{"compound": "AgCrTeO₆", "space_group": "Cc", "system": "temp. 600 K", "method": "r²SCAN", "frequency ω at which the normalized cumulative κL reaches 50% [cm⁻¹]": 62, "frequency ω at which the normalized cumulative κL reaches 90% [cm⁻¹]": 177}